Simulation summary

At the PET-MAD-S 1.6 (machine-learned potential) level, Bi incorporated on the Pt sublattice (Bi_{Pt}) in PtAg3 (Pm-3m, No. 221) (1 out of 8) shows a substitution energy of 0.36 eV.
According to HSE06, Na incorporated on the Ga sublattice (Na_{Ga}) in wolframite-type GaTaO4 (P2/c, No. 13) (1 out of 4) (remark: doubtful: it includes the strain energy of another functional's geometry) has a substitution energy of 5.92 eV.
At the mBEEF level, Hg incorporated on the Al sublattice (Hg_{Al}) (next to 12 Al) in AgCu2Al4 (R-3m, No. 166) (1 out of 16) (remark: doubtful: it includes the strain energy of another functional's geometry) shows a substitution energy of 0.38 eV.
According to HSE06, Hg incorporated on the Zn sublattice (Hg_{Zn}) (site 3 of 3) in Zn7Al (P-6m2, No. 187) (1 out of 21) (remark: doubtful: it includes the strain energy of another functional's geometry) has a substitution energy of 0.20 eV.
At the r2SCAN level, Pd incorporated on the Zn sublattice (Pd_{Zn}) in ZnTe (1 out of 16) shows a substitution energy of 1.83 eV.
According to MS2, Si incorporated on the Sn sublattice (Si_{Sn}) in cubic Nb3Sn (1 out of 8) (remark: doubtful: it includes the strain energy of another functional's geometry) has a substitution energy of -0.13 eV.
At the r2SCAN+rVV10 level, Mo substituting for Sn in rock-salt SnSe (Fm-3m) (1 in 16) (remark: doubtful) shows a substitution energy of 1.81 eV.
At the OFR2 level, Ta incorporated on the Ti sublattice (Ta_{Ti}) in TiNb2Ga2 (P4/mbm, No. 127) (1 out of 6) (remark: doubtful: it includes the strain energy of another functional's geometry) shows a substitution energy of -0.03 eV.
At the PBEsol level, substitutional Rb on the K site in orthorhombic perovskite potassium metaniobate (1 in every 6 substituted) shows a substitution energy of 0.36 eV.
At the PBEsol level, Cd incorporated on the Ti sublattice (Cd_{Ti}) in Ti3AlC (R-3m, No. 166) (1 out of 21) shows a substitution energy of 2.72 eV.
According to rVV10, Ti incorporated on the Ta sublattice (Ti_{Ta}) (site 1 of 2) in 4Hc-TaSe2 (1 out of 16) has a substitution energy of -0.62 eV.
At the HSE06 level, Ru substituting for In (11-fold site) in Ni2In3 (P-3m1) (1 in 18) shows a substitution energy of 1.97 eV.
At the PBEsol level, Pd incorporated on the Rh sublattice (Pd_{Rh}) in MgZrRh (Pnma, No. 62) (1 out of 8) shows a substitution energy of 0.09 eV.
At the MS0 level, Sb substituting for Ge (12-fold site) in V10Ge7 (P-31m) (1 in 14) (remark: doubtful: it includes the strain energy of another functional's geometry) shows a substitution energy of 1.19 eV.
According to PBEsol, In substituting for Al (site 1 of 7) in GaAl7N7As (Pm) (1 in 14) has a substitution energy of 2.67 eV.
According to r2SCAN, Au substituting for Pd (site 3 of 3) in Pd5In6 (C2/m) (1 in 15) (remark: doubtful) has a substitution energy of 0.98 eV.